With MACE-MPA-0 (machine-learned potential), we obtain for ordered W₀.₅Mo₀.₅O₃ [Cmm2, No. 35] (+2% uniaxial strain along [100]) an energy relative to the unstrained cell of 1.832 meV/atom and a uniaxial stress, positive in tension of 2.022 GPa.
With optB86b-vdW, we obtain for Sc₂Nb₂AuAg [P-1, No. 2] (C2/m order) a density of states within about 0.4 eV of the Fermi level of 0.799 states/eV per atom.
With DFT-PBEsol, we obtain for Sr₂ScNbO₆ [P4/mmm, No. 123] (remark: doubtful) a mean electron mass of 0.42 m_e.
Calculations on CoCu [Pm-3m, No. 221] with DFT-PBEsol yield a density of states within about 0.2 eV of the Fermi level of 0.866 states/eV per atom, a mean Fermi velocity of 3.265 10⁵ m/s, a spin polarisation near the Fermi level of -69.22 %, a largest spin moment on one atom of 1.407 μB and an energy relative to the Cm structure of 136.4 meV/atom.
With DFT-PBEsol, we obtain for 2H-barium manganite [P6₃/mmc, No. 194] (+1% biaxial strain in the (10-10) plane) (remark: not the ground state) a lattice constant c of 4.901 Å, a density of 5.819 g/cm³, a mean distance to the nearest neighbour of 2.090 Å, a shortest distance from Mn to its first shell of neighbours of 1.905 Å, a longest distance from Mn to its first shell of neighbours of 1.906 Å and a strain normal to the (10-10) plane of -0.535 %. In the lab, unstrained BaMnO3 (BaNiO3 type, P63/mmc) shows a = 5.7, c = 4.8 Å (low-temperature form). In the lab, unstrained BaMnO3 (β, hexagonal, P63/mmc) shows a density of 6.11 g/cm³ (X-ray density).
Calculations on ordered SnGeSe₁.₅Te₁.₅ [Cm, No. 8] (on the lattice of Pb2Ge2Se3Te3) with DFT (LDA) yield a mean distance to the nearest neighbour of 2.765 Å and a mean distance from the Sn site to its 6 nearest neighbours of 2.919 Å.
With DFT-PBEsol, we obtain for a two-dimensional structure of Hf₂TiS₆ (+1% biaxial strain in its plane) a computed smallest direct gap of 0.599 eV.
Calculations on W2SSe3 [Pmn21] with DFT (LDA) (remark: doubtful: it includes the strain energy of another functional's geometry) yield an energy of formation of -0.71 eV/atom.